Calculated properties

| Crystal | Symmetry | measured | Functional | Heat of formation [eV per atom] |
|---|---|---|---|---|
| Cs2LiScCl6 | Fm-3m, No. 225 | - | r2SCAN+rVV10 | -2.5 |
| Ba2CaAg3Bi4 | P-4m2, No. 115 | - | r2SCAN+rVV10 | -0.6 |
| C12H14N2S6 | P-1, No. 2 | - | r2SCAN+rVV10 | 0.0 |
| ZnIn7 | Fm-3m, No. 225 | - | r²SCAN | 0.1 |
| Li5TcO5 | C2/m, No. 12 | - | r²SCAN | -2.0 |
| Th3Au4 | R-3, No. 148 | - | r²SCAN | -0.7 |
| BaCoZnGa2 | P4/mmm, No. 123 | - | r²SCAN | -0.3 |
| LiCaTlPb | F-43m | - | r²SCAN | -0.5 |
| Ca4TiTa3N8 | R-3m, No. 166 | - | r²SCAN | -1.5 |
| TiCu5Ga2 | P4/mmm, No. 123 | - | r²SCAN | -0.1 |
| Bi2Se3 | R-3c, No. 167 | Bi2Se3 (R-3m): formation enthalpy -139.95 kJ/mol | r2SCAN+rVV10 | -0.4 |
| Mn4Pd4Pt5 | I4/m, No. 87 | - | r²SCAN | -0.5 |
| Mg4Rh3Au | R-3m, No. 166 | - | r²SCAN | -0.5 |
| Sr2AcNpN4 | P2/m, No. 10 | - | r²SCAN | -1.2 |
| CsCuInP6O18 | P-1, No. 2 | - | r²SCAN | -2.2 |
| TiCo4Ir | F-43m, No. 216 | - | r²SCAN | -0.2 |